Computed values

compound	case	functional	remark	result
one molecule of HF on a suspended monolayer h-BN membrane lacking one nitrogen atom and the three atoms bonded to it (all 6 pore-rim atoms replaced by oxygen)	-	transition-state theory on HSE06-D3(BJ) on r2SCAN+rVV10 geometries	not checked against measurements; rough, by a factor of ten or more; no tunnelling	log₁₀ of the per-pore translocation rate in s⁻¹ from gas at 25 °C and 1 bar 1.1; log₁₀ of the per-pore translocation rate in s⁻¹ from gas at 400 °C and 1 bar 3.5
single P atom on freestanding 1L h-BN with one V_N defect	the relaxed defect's two sides differ, and one is called the upper	transition-state theory on rev-vdW-DF2 on r2SCAN+rVV10 geometries	not checked against measurements; only between two bound sites, not for getting free; leaving the opening costs more; rough, by a factor of ten or more; no tunnelling	log10 of the rate of crossing the barrier through the sheet in s⁻¹ (from where it lands from above, 25 °C) -26.5; log10 of the rate of crossing the barrier through the sheet in s⁻¹ (from where it lands from above, 400 °C) -4.6
one He atom on unsupported defective graphene (single C vacancy)	-	transition-state theory on rev-vdW-DF2 on r2SCAN+rVV10 geometries	not checked against measurements; assumes that the spin changes freely; rough, by a factor of ten or more; no tunnelling	log₁₀ of the per-pore translocation rate in s⁻¹ from gas at 25 °C and 1 bar -51.9; log₁₀ of the per-pore translocation rate in s⁻¹ from gas at 400 °C and 1 bar -19.3
one O atom on ML h-BN (freestanding, no defects)	-	transition-state theory on RPBE-D3(0) on r2SCAN+rVV10 geometries	not checked against measurements; bonds of the sheet break open; the atom probably desorbs more easily than it passes; rough, by a factor of ten or more; no tunnelling	decadic logarithm of the rate coefficient in s⁻¹ for surmounting the through-sheet barrier from the landing site at 25 °C -48.0; decadic logarithm of the rate coefficient in s⁻¹ for surmounting the through-sheet barrier from the landing site at 400 °C -14.0
one NH3 molecule on free-standing single-layer graphene with one O-substituted nanopore (six C atoms of one ring removed, 6 edge C → O)	-	transition-state theory on HSE06-D3(BJ) on r2SCAN+rVV10 geometries	not checked against measurements; rough, by a factor of ten or more; no tunnelling	log₁₀ of the per-pore translocation rate in s⁻¹ from gas at 25 °C and 1 bar -0.8; log₁₀ of the per-pore translocation rate in s⁻¹ from gas at 400 °C and 1 bar 2.8
one Cl atom on free-standing graphene with a six-atom hole (one ring) whose 6 rim atoms each carry one H	-	transition-state theory on r2SCAN+rVV10	not checked against measurements; rough, by a factor of ten or more; no tunnelling	decadic logarithm of the rate coefficient in s⁻¹ for surmounting the through-sheet barrier from the landing site at 25 °C -16.4; log10 of the prefactor for crossing the barrier through the sheet in s⁻¹ (from where it lands, 25 °C) 11.7; decadic logarithm of the rate coefficient in s⁻¹ for surmounting the through-sheet barrier from the landing site at 400 °C -0.7; log10 of the prefactor for crossing the barrier through the sheet in s⁻¹ (from where it lands, 400 °C) 11.7
one S atom on free-standing pristine hexagonal bilayer SiO2	-	transition-state theory on rev-vdW-DF2 on r2SCAN+rVV10 geometries	not checked against measurements; the atom probably desorbs more easily than it passes; rough, by a factor of ten or more; no tunnelling	decadic logarithm of the rate coefficient in s⁻¹ for surmounting the through-sheet barrier from the landing site at 25 °C 1.6; decadic logarithm of the rate coefficient in s⁻¹ for surmounting the through-sheet barrier from the landing site at 400 °C 6.8